## Sb3PoBr7 [Cm]
r²SCAN+rVV10 results
exfoliation energy: 13.4 meV/Å²
exfoliation energy: 71 meV/atom
layer step in vacuum level: 0.56 eV
layer thickness between outermost nuclei: 3.80 Å

## trigonal SiBiP [P3m1]
r²SCAN+rVV10 results
exfoliation energy: 27.4 meV/Å²
exfoliation energy: 95 meV/atom
layer states at Fermi level: 0.15 per eV per atom
layer step in vacuum level: 1.47 eV
layer thickness between outermost nuclei: 3.73 Å

## monoclinic CuP4Se3Cl [P2_1/c]
r²SCAN+rVV10 results
exfoliation energy: 16.4 meV/Å²
exfoliation energy: 33 meV/atom
layer ionisation energy: 5.19 eV
layer electron affinity: 3.36 eV

## C8H6CuN3 [P21/c]
r²SCAN+rVV10 results
exfoliation energy: 21.2 meV/Å²
exfoliation energy: 32 meV/atom
layer ionisation energy: 4.14 eV
layer electron affinity: 2.61 eV